With r2SCAN on r2SCAN+rVV10 geometries, we obtain for a Cl atom (bonded to Zr) of intact adsorbed ZrCl4 on (0001) face of beta-Si3N4 bearing 6.0 NH2 and 6.0 NH species per square nanometre (areal coverage of 0.67 per square nanometer) (remark: less sure, as electrons probably drifted into a level that the hole pulls down) a Bader charge of Cl (with the core hole, counting its charge) of 0.08 e and an adsorbate's gain of Bader electrons with the core hole (which overstates the charge transfer) of 0.18.
With r2SCAN+rVV10//rev-vdW-DF2, we obtain for CH2CC adsorbed on the Si-terminated CoSi2(111) surface (remark: the same calculation in rev-vdW-DF2 missed its lab check) a formation energy (against CH4(g) and H2(g)) of 4.68 eV.
With r2SCAN+rVV10//rev-vdW-DF2, we obtain for SiFCH3(a) → SiCH3(a) + F(a) on the Si-terminated (110) face of Mo3Si (remark: the same calculation in rev-vdW-DF2 missed its lab check) an activation barrier from the adsorbed reactant of 0.53 eV.
Calculations on the rubidium–indium neutral-atom pair in isolation (lowest-energy state found, classical scattering from the repulsive branch, as a function of c.m. collision energy) with scalar-relativistic CCSD(T) (remark: not checked against measurements) yield a momentum-transfer cross section (at 100 eV) of 5.21 Å², a momentum-transfer cross section (at 300 eV) of 3.20 Å², a momentum-transfer cross section (at 1000 eV) of 1.79 Å² and a momentum-transfer cross section (at 3000 eV) of 0.938 Å².
Calculations on the etch step F2(g) → 2 F (together on a further Si), with the surface's Si-Si and Si-H parted (the first reaction of F2 near the Si-Si dimer bond of (*Si)2(*SiH)SiF) on Si(100)-(2×1) slab fully H-capped at the dimers, one H per dimer atom (in-plane supercell area: 1.18 nm2) with rev-vdW-DF2//r2SCAN+rVV10 (remark: r2SCAN+rVV10 missed its lab check on barriers; another bond may react more easily; the saddle may be that of another motion) yield an activation barrier (from the adsorbed state) of 0.00 eV, a transition-state energy (relative to the separated reactants) of -0.12 eV and an overall barrier (largest rise from any state to a later one) of 0.00 eV.
Calculations on the gas-phase reaction SeMeEt → SeMe + Et with ωB97M(2)//PBE0-D3(BJ) yield a bond dissociation enthalpy at 298 K of 262.3 kJ/mol.
With r2SCAN meta-GGA, we obtain for an In atom (with a share of the trapped electrons; neighbours O at 2.13, 2.15 and 2.36 Å; nearest metal Ga at 2.79 Å; 1.96 Å from the defect) at an O vacancy holding one H (charge -1; as H on metal; the missing O was bonded to 2 In and 1 Ga; nearest metals Ga at 1.5 Å, In at 2.0 Å, In at 2.4 Å, Ga at 3.0 Å and Ga at 3.4 Å) in amorphous indium gallium oxide with an atomic In:Ga ratio of 1:2 (remark: not checked against measurements; a learned potential made the glass; metals trap two of the electrons, and in HSE06 such forms are almost never as stable as charge +1; without the cell's charged background, about 0.2 eV higher per unit of positive charge; with the core hole its sign may differ) an initial-state In 1s binding-energy shift (relative to its element's mean in the defect-free film) of -0.15 eV and an initial-state In 1s binding-energy shift (relative to the same atom without the defect) of -0.26 eV.
With rev-vdW-DF2, we obtain for Ho(C5H5)3(cr) (molecules joined by long bonds, space group P21/c, 8 formula units per primitive cell) a mean Ho-C bond length of 2.704 Å, a shortest intermolecular C-H contact of 2.43 Å, a shortest intermolecular H-H contact of 2.05 Å, a shortest intermolecular C-C contact of 3.22 Å and a shortest intermolecular Ho-C contact of 2.90 Å.
Calculations on an Al vacancy defect in Cu3Al (Pmmn, #59) (cell chosen so that a < b) with r2SCAN meta-GGA (remark: not checked against measurements; its lowest form is Cu vacancy plus Cu on Al's site) yield a migration volume (along a) of 2.8 Å³, a Vineyard attempt frequency (along a) of 5.1 THz and a magnitude of the saddle's imaginary frequency (along a) of 2.5 THz.
With PBEsol + Kubo-Greenwood, we obtain for antisite disorder in iridium monosilicide (Pnma, #62) (S_LRO = 0.50, versus 1 for the ordered crystal and 0 for random site occupancy, static ions, orientational average) (remark: not checked against measurements; the true value may be far higher, owing to localization; part may come from the host's own distortion; the lattice partly rebuilt itself on relaxing; a cell changed shape, which a film might not allow; not fully relaxed) a residual resistivity of 306 μΩ cm.
With r2SCAN+rVV10, we obtain for Ca/Si co-substituted wurtzite AlN with cation-site fractions of 16.7% Ca and 16.7% Si ((0001)-oriented film at +2% biaxial strain, single Al32Ca8Si8N48 special quasirandom structure, monodomain) a clamped-ion piezoelectric constant e33 of -0.38 C/m², an internal-strain part of the piezoelectric constant e33 of 1.86 C/m² and a clamped-ion elastic constant C33 of 403 GPa.
Calculations on the aqueous cleavage of the Al-O bond of Al(OH)2(H2O)-OSi(OH)3 (a cluster model of a silicate of Al) by HF2⁻ with NH4⁺ (via initial addition of the incoming ligand to the metal, 1 M etchant as a preformed complex, 3 added explicit waters) with LC-ωPBE-D3(BJ)/SMD//B3LYP-D4 (remark: this method missed its lab check; the change with temperature is unreliable; the metal has fewer neighbors than in many solids, so may react far more easily than its film; the metal may hold too few waters; ωB97M-V's barriers on metals are below measured ones; forms with a further bridge, which can be much lower, were left out) yield a log10 of the Eyring rate per bond in s⁻¹ (80 °C, 1 mol/L of preassociated etchant) of 4.5.
With harmonic transition-state theory on r2SCAN+rVV10//rev-vdW-DF2, we obtain for CH3C(C)O* dissociation into CH3CO* and C* on Rh(111) (remark: the same calculation in rev-vdW-DF2 missed its lab check on barriers; the slab's lower magnetic state isn't used) a log10 of the forward rate constant in s⁻¹ (200 °C) of 7.2, a log10 of the forward rate constant in s⁻¹ (300 °C) of 8.2, a log10 of the forward rate constant in s⁻¹ (400 °C) of 8.9 and a log10 of the backward rate constant in s⁻¹ (300 °C, per site at unit coverages) of 5.3.
With CCSD(T)//PBE0-D3(BJ), we obtain for the gas-phase reaction MoO2I → MoOI + O (remark: not checked against measurements) a reaction enthalpy at 298 K of 606.0 kJ/mol.
With ωB97M-V/SMD//B3LYP-D4 with 12 explicit outer waters, we obtain for the aqueous equilibrium [MoO3(OH)]⁻ + C2H4O2 ⇌ [MoO3(C2H3O2)(H2O)]⁻ (ligand, in any protonation state: acetate) (remark: not checked against measurements, and ωB97M-V/SMD's mean absolute error on binding constants is 1.8 log units) a log10 of the equilibrium constant at 25 °C of -0.4 and a standard Gibbs energy of reaction at 25 °C of 2.3 kJ/mol.
Calculations on C at the coincidence interface of Rh(111) with Ta-terminated WC-type TaN(0001) (one solute atom per 1.00 nm², matched at 16:13 surface cells, rotated by 13.9°, TaN strained by 1.5% and 1.5%) with r2SCAN meta-GGA (remark: this method missed its lab check; an idealized interface, with no sites tried inside the TaN; the host has moments that may be an artifact; the conductor would break within itself first) yield a Rice-Wang change in the work of separation per solute atom (negative if embrittling) (solute on the Rh fracture surface) of 0.00 eV and a change in the work of separation per area (solute on the Rh fracture surface) of 0.00 J/m².
Calculations on the precursor complex for gas-phase conversion of MoOF4 and SiH(OSiH3)3 into MoH(O)F3 and SiF(OSiH3)3 (singlet; second reactant: a molecular model of a hydride; surface modeled: silica) with ωB97X-D3(BJ) yield a Mo-F distance (bond that the reaction breaks) of 1.86 Å, a Mo-F Mayer bond order (bond that the reaction breaks) of 0.85, a Si-H distance (bond that the reaction breaks) of 1.46 Å, a Si-H Mayer bond order (bond that the reaction breaks) of 0.99, a Mo-H distance (bond that the reaction forms) of 3.51 Å and a Mo-H Mayer bond order (bond that the reaction forms) of 0.00.
Calculations on the gas-phase dissociative electron attachment e⁻ + RhCp(C2Me2)(CO) → RhCp(CO)⁻ + MeC≡CMe (C2Me2: 2-butyne) with ωB97M-V//ωB97X-D3(BJ) (remark: not checked against measurements) yield a thermochemical threshold energy at 0 K of 0.30 eV.
With r2SCAN+rVV10, we obtain for one NO molecule in Si30C10O55H30 model of organosilicate glass (SiCOH) with a methyl-to-silicon ratio of 1:3 (in the limiting constriction of one cell, whose centre lies 1.45 Å from the nearest atom of the undistorted network, shortest contact 2.37 Å for N···H) (remark: not checked against measurements; the glass is a bond-switching model; the search can miss sites where the gas takes an electron or reacts) a barrier to permeation (highest point of the easiest path through the glass, relative to the free gas) of 0.33 eV and a zero-point correction to the barrier to permeation of 0.04 eV.
With PBEsol on rescaled r2SCAN geometries, we obtain for F trapped at a vacancy of Si in dinickel silicide (Pnma, #62) (remark: not checked against measurements) a log10 of the vacancies per host atom needed to trap half of the F (100 °C) of -30.8, a log10 of the vacancies per host atom needed to trap half of the F (400 °C) of -17.6 and a log10 of the vacancies per host atom needed to trap half of the F (800 °C) of -11.6.
With rev-vdW-DF2, we obtain for the surface reaction PF2O_ads → PFO_ads + F_ads on single-crystal Ru(0001) a P-F distance in the transition state (breaking bond) of 2.55 Å, a magnitude of the transition state's imaginary frequency (rigid slab) of 148 cm-1, a net Bader charge on the adsorbate in the transition state of -0.80 e and a zero-point correction to the forward barrier of -0.04 eV.
With HSE06 hybrid DFT, we obtain for the Si–vacancy complex (Si_Al–Vac_O) in alpha-aluminum oxide (R-3c, #167) (charge -2, spin 1/2, about C1 symmetry, nucleus: Al with 5 O at 1.88 to 2.06 Å, 2.29 Å from the atom with the most spin) (remark: the isotropic part lacks core polarization) a principal ²⁷Al hyperfine value (smallest in size) of 18.5 MHz, a principal ²⁷Al hyperfine value (middle in size) of 20.3 MHz and a principal ²⁷Al hyperfine value (largest in size) of 30.5 MHz.
With transition-state theory on optB88-vdW//r2SCAN+rVV10 (no better than guessing on published processes), we obtain for the initial uptake of dichlorobis(cyclopentadienyl)hafnium with no inhibitor on clean tungsten (110) versus OH-terminated amorphous SiO2 (4.1 OH/nm²) (p_precursor = 10 Pa) (remark: r2SCAN+rVV10 missed its lab check on sticking probabilities; first steps on ideal surfaces, not a film's selectivity; one patch of a glass that a learned potential made; the limits are for a further step that takes 1 s or no time; the reference surface relaxed to a lower form; the slab has a lower form; this approach missed its lab check on selectivity; uptake on SiO2 may be too low; uptake on W(110) may be too high) a lower limit of log10 of the uptake rate on W(110) over that on SiO2 (150 °C) of 0.0 and a upper limit of log10 of the uptake rate on W(110) over that on SiO2 (150 °C) of 1.1.
With r2SCAN meta-GGA, we obtain for an O atom (neighbours Ga at 1.87 Å (which has 4 O), Ga at 1.88 Å (4 O), Zn at 2.01 Å (3 O); 2.83 Å from the defect) at an O vacancy (charge +1; the missing O was bonded to 1 In and 3 Zn; nearest metals In at 1.6 Å, Zn at 1.9 Å, Zn at 2.3 Å, Zn at 2.4 Å and Ga at 3.6 Å) in a-InGaZnO4 model prepared by cooling at 270 K/ps (remark: a learned potential made the glass; this form is never the stable one in HSE06) a net s spin on the atom (in its PAW sphere) of 0.005 electrons and a net p spin on the atom (in its PAW sphere) of 0.064 electrons.
Calculations on gaseous Rh(allyl) (name: (allyl)rhodium) with ωB97X-D3(BJ) yield a zero-point energy of 1.918 eV.
Calculations on a surface C atom (bonded to 3 H, and to C of the adsorbate; 1.6 Å below the adsorbate-free surface's top heavy atom) beside reacted MeCHO (turned into C3H7O (with CH3 from the slab, on Si)) on amorphous SiO2 with 4.1 Si-CH3 per nm² (coverage 0.69 per nm²) with r2SCAN on r2SCAN+rVV10 geometries (remark: one small patch, and a learned potential made the glass; other products may be lower) yield a Bader charge of C (ground state) of 0.08 e and a Bader charge of C (with the core hole, counting its charge) of -1.10 e.
With r2SCAN ΔSCF on r2SCAN+rVV10 geometries, we obtain for a Si atom (bonded to 3 Cl and Si; one of 2 alike) of intact adsorbed Si2Cl6 on adsorbate-free Mo(110) (areal coverage of 0.89 per square nanometer) (remark: not checked against measurements; at best metastable, as a reacted form is lower) a core-level Si 2p3/2 binding-energy shift (relative to Si bonded to 3 Cl and Si in gaseous Si2Cl6, after adding the adsorbate-free surface's work function) of -1.96 eV, an initial-state part of the Si 2p3/2 shift (relative to Si bonded to 3 Cl and Si in gaseous Si2Cl6, after adding the adsorbate-free surface's work function) of 1.08 eV and a final-state (screening) part of the Si 2p3/2 shift (relative to Si bonded to 3 Cl and Si in gaseous Si2Cl6, after adding the adsorbate-free surface's work function) of -3.04 eV.
Calculations on antipolar Pbca-Hf0.5Zr0.5O2 with 6.25% of the host cations replaced by yttrium and 1.56% of the oxygen sites left vacant to compensate (epitaxially strained to the (111) plane of the polar phase at 0% biaxial strain, in its own lowest-energy orientation, single Hf15Zr15Y2O63 SQS) with r2SCAN+rVV10 yield an effective coordination number of O of 3.4 and a mean bond length of O of 2.143 Å.
With ωB97M-V//ωB97X-D3(BJ), we obtain for the gas-phase dissociative electron attachment e⁻ + Mg(NEt2)(OH) → Mg(NEt2)⁻ + OH (remark: not checked against measurements) a thermochemical threshold energy at 0 K of 3.68 eV.
Calculations on the asymmetric 52.2° grain boundary (5 -11 3)/(-5 -9 7) (Σ31) in CsCl-type RhAl with LAK + Landauer transport (remark: the same calculation in r2SCAN missed its lab check on pure metals' clean boundaries; may depend on the cell's size; a form of nearly equal energy has another resistance; may not be converged) yield a specific resistance of 5.24 fΩ m², a mean electron reflection probability (incident from the (5 -11 3) grain) of 68.9 %, a mean electron reflection probability (incident from the (-5 -9 7) grain) of 68.0 % and a Landauer conductance per area of 0.1306 ×10¹⁵ S/m².
Calculations on tetragonal (P42/nmc) HfO2:In with In at a cation-site fraction of 6.25% and compensating V_O at an O-site fraction of 1.56% (epitaxially strained to the (001) plane of the polar phase at -2% biaxial strain, in its own lowest-energy orientation, single Hf30In2O63 SQS) with DFT-LDA (remark: not checked against measurements; the tetragonal cell is distorted, and is tetragonal only on average) yield a shortest edge of the pseudocubic cell of 4.888 Å, a middle edge of the pseudocubic cell of 5.080 Å and a longest edge of the pseudocubic cell of 5.088 Å.
Calculations on gaseous HfF4(AsH3)⁺ (doublet, in loosely held pieces, cation of: (arsine)tetrafluorohafnium) with ωB97X-D3(BJ) yield a shortest Hf-F distance of 1.885 Å and a Hf-As distance of 4.435 Å.